{"compound": "Cs₂Rb₂OIBr", "space_group": "I4mm", "method": "r2SCAN+D3(BJ)-ATM", "maximum zone-centre phonon frequency ω_max of the modelled cell [cm⁻¹]": 239.1, "alloy formation enthalpy from the I4/mmm parent compounds Cs₂Rb₂OBr₂ and Cs₂Rb₂OI₂ [meV/atom]": 3.392}
{"compound": "Cd2MnCl6", "space_group": "P-31m", "method": "r2SCAN+rVV10", "maximum zone-centre phonon frequency ω_max of the modelled cell [cm⁻¹]": 235.7, "largest on-site spin moment [μ_B]": 4.574}
{"compound": "BaMnSn", "space_group": "P4/nmm", "method": "r2SCAN meta-GGA", "maximum zone-centre phonon frequency ω_max of the modelled cell [cm⁻¹]": 176.0, "largest on-site spin moment [μ_B]": 4.414}
{"compound": "Pb2TeCl2", "space_group": "C2/m", "method": "rVV10", "maximum zone-centre phonon frequency ω_max of the modelled cell [cm⁻¹]": 171.3}